## a Si vacancy near the interface of HfO2 on Si(001), 1.6 Å into the Si from interface 2, the lower (001) face of Si against HfO2, at a site bonded to 4 Si
TASK results
remark: one site in one model; the defect moves or rebonds away from this site; includes a wider rearrangement of the stack; not converged with the cell's size; a charge may be bound only by the small cell; the same calculation in HSE06 missed its lab check
defect level (+1/-1) above E_V of silicon: 0.45 eV

## h-BN, Mg_B-Mg_B associate, at the measured lattice, charge -2, atom: Mg with 3 N at 1.88 to 2.00 Å, part of the defect
r2SCAN ΔSCF results
remark: such values missed their lab check, which had only other elements; the frozen core may make Mg's shifts 10 to 20% too large
Mg 2p BE shift referenced to the magnesium-on-boron defect with charge -1: 0.26 eV
initial-state contribution to the Mg 2p core-level shift relative to substitutional Mg on the B site in charge state -1: 0.18 eV
core-hole screening contribution to the Mg 2p binding-energy shift with respect to substitutional Mg_B with charge -1: 0.08 eV

## O interstitial near the amorphous ZrO2/amorphous Al2O3 interface, 2.7 Å into the amorphous Al2O3 from interface 1, bonded to 1 Al + 1 O at charge +2, bonded to 2 Al + 1 Zr at charge -2, Fermi level at the VBM of amorphous ZrO2, against O2 molecules
HSE06 results
remark: one site in one model; its depth differs with its charge; not checked against measurements
E^f (q = -2): 4.58 eV

## Al2O3 on In3GaZn2O8 (both amorphous), Ga atom (bonded to 4 O at 1.81 to 1.87 Å; 3.4 Å from the defect's centre; 0.2 Å into the amorphous In3GaZn2O8 from the interface) at an O vacancy with added NH (charge +3; spin moment 1 μB; 1.0 Å into the amorphous In3GaZn2O8 from the interface) in a stack
HSE06 ΔSCF results
remark: atoms' shifts narrowly missed their lab check; one small model of the interface; the mean of any spin-split line; includes a wider rearrangement of the stack; atoms move off their sites
Ga 2p binding energy shift with respect to the same atom without the defect: 0.70 eV